[r²SCAN] cubic ZrN in Fm3̄m, stretched along [111] with all other stress components relaxed to a constant 2 GPa hydrostatic tension, stress and strain in excess of their hydrostatic values: Zr-N bond length (most elongated bond of this type) under a tensile strain of 12.5% = 2.358 angstrom, Zr-N bond length (most elongated bond of this type) under a tensile strain of 15% = 2.374 angstrom, Zr-N bond length (most elongated bond of this type) under a tensile strain of 17.5% = 2.392 angstrom